First-principles data

* Sn2GeSi3N8 (R3m), neutral Sn vacancy (4-fold site), calculated in a cell of 28 atoms: r2SCAN+rVV10 (remark: doubtful: the moment doesn't fit the electron count, so bands are partly filled on this k-mesh) net spin moment of the cell 2.785 μB, largest spin moment on one atom 0.632 μB
* Ti2V2C3N (R-3m), neutral N self-interstitial, calculated in a cell of 32 atoms: DFT-r2SCAN density of states within about 0.4 eV of the Fermi level 0.371 states/eV per atom
* CuBiSF2 (Cmcm), (110) surface, 3.7 Å film: DFT-HSE06 surface energy 0.12 J/m2
* BaAgGaGe2 (I-4m2), Pb substituting for Ga, 1 in 5: DFT-HSE06 density of states within about 0.4 eV of the Fermi level 0.235 states/eV per atom
* SrLaTeSe (R3m): TASK density of states within about 0.2 eV of the Fermi level 0.456 states/eV per atom, mean Fermi velocity 5.043 10⁵ m/s
* CuZnAs (copper zinc arsenide) (P6_3mc), (11-20) facet, t_film = 8.2 Å: DFT-r2SCAN mean distance to the nearest neighbour 2.344 Å, distance between the film's outermost nuclei 6.460 Å, shortest distance between two atoms 2.290 Å
* Au-Zn-Al compound Au2ZnAl2 (Pmmn), (100) facet, t_film = 10.7 Å: r2SCAN+rVV10+SOC (remark: doubtful: it includes the strain energy of another functional's geometry) surface energy 1.34 J/m2
* MgCdZn2Se4 (magnesium cadmium zinc selenide) (I-42m): DFT-r2SCAN calculated widest gap near the Fermi level 1.912 eV, calculated gap between filled and empty levels 1.912 eV
* ScCuOS (P4/nmm), (100) surface, 14.4 Å film: r2SCAN+D3(BJ)-ATM (remark: doubtful: the cells may differ in a second way, such as a distortion that only some of them made, so their differences needn't come from the stated change) calculated smallest direct gap 1.929 eV
* Zr-Nb-Mo compound ZrNbMo (Imma), W substitutional on Mo, with 12.5% tungsten: DFT-HSE06 density of states within about 0.4 eV of the Fermi level 0.925 states/eV per atom
* Y-Ga-Sn compound Y5Ga2Sn (Fmmm), neutral Sn antisite on the Ga site, 32-atom cell, μi = μi(pure element): DFT-r2SCAN formation energy -0.25 eV
* In6GaAlN8 (Pm), neutral N vacancy (site 7 of 8), 32-atom cell, from the pure elements: DFT-PBEsol formation energy 2.85 eV
* ZrTiS2Se2 (P2/m): r2SCAN+D3(BJ) lattice constant a 5.954 Å, lattice constant b 3.595 Å, lattice constant c 6.240 Å, density 4.489 g/cm³, mean distance to the nearest neighbour 2.507 Å, β of the conventional cell 90.62 °
* Zr4IrGa (I422): WC density of states within about 0.4 eV of the Fermi level 1.118 states/eV per atom
* Sc3InN4 (Pmmn), (010) surface, 11.3 Å film: DFT (LDA) calculated smallest direct gap 0.785 eV
* Sc10As3Se3 (P31m), neutral Sc vacancy (15-fold site), 48-atom cell, μi = μi(pure element): DFT-r2SCAN formation energy 1.62 eV
* LaCe2Fe3Ge9 (lanthanum cerium iron germanide) (Fmm2): vdW-DF2 (remark: doubtful: it includes the strain energy of another functional's geometry) formation energy -0.27 eV/atom
* Ir2Pt (P-3m1): PET-OMAD-S (machine-learned potential) volume 14.4 Å³/atom
* NiCo2S4 (nickel cobalt sulfide) (I4_1/amd), Sb substitutional on Ni, 1 out of 4: PBEsol+DMFT largest lasting moment of a d shell in the paramagnet 0.131 μB, largest instantaneous moment of a d shell 1.340 μB
* Sc5O2 (scandium oxide) (P-1), neutral O vacancy, 28-atom supercell, Sc-rich conditions: DFT-PBEsol formation energy -0.03 eV
* CaAg2O4 (calcium silver oxide) (I4_1/a), Cu substitutional on Ag, 1 out of 8: DFT-r2SCAN substitution energy -1.27 eV
* ordered Si0.5Ge0.2Sn0.3 (Imm2), S substitutional on Ge (next to 4 Sn), 1 out of 6: HSE12s calculated widest gap near the Fermi level 0.768 eV, calculated gap between filled and empty levels 0.768 eV
* YSc7N8 (yttrium scandium nitride) (P4/mmm), C substitutional on N (site 3 of 5), with 12.5% carbon: PBE0 (remark: doubtful) net spin moment of the cell 0.250 μB, largest spin moment on one atom 0.185 μB
* chalcopyrite ZnSiSb2, (110) facet, t_film = 8.5 Å: DFT-PBEsol (remark: doubtful: the gap is so narrow that the bands may be crossed or inverted) calculated band gap 0.05 eV
* Y4BSe2S (Cmmm): DFT-HSE06 transverse speed of sound in a polycrystal 3.289 km/s, elastic Debye temperature 385.1 K
* In2Ga3P2Sb3 (Cm): DFT-r2SCAN formation energy -0.27 eV/atom
* ScInGaAl2N5 (C222_1): DFT-r2SCAN calculated band gap 2.67 eV
* Ta-Ti-V-Fe compound Ta4Ti3VFe4 (P2/m): PET-OMat-S (machine-learned potential) transverse speed of sound in a polycrystal 2.664 km/s, elastic Debye temperature 362.7 K
* Rh-Cu-Al compound RhCu4Al5, (110) thin film, slab thickness ca. 9 Å, Miller indices {310} in the underlying cubic lattice, Ag substitution at the outermost Cu positions: DFT-r2SCAN density of states within about 0.2 eV of the Fermi level 0.322 states/eV per atom
* Cu4SnSb (copper tin antimonide) (F-43m), neutral Sb antisite on the Cu site, calculated in a cell of 24 atoms: DFT-PBEsol density of states within about 0.4 eV of the Fermi level 0.352 states/eV per atom
* Ga6PAs2Sb3 (P3m1), neutral interstitial O atom, calculated in a cell of 48 atoms: DFT-PBEsol largest shift of a host atom 0.588 Å
* MgZnGeO4 (Imma): SevenNet-l3i5 (machine-learned potential) bulk modulus 161 GPa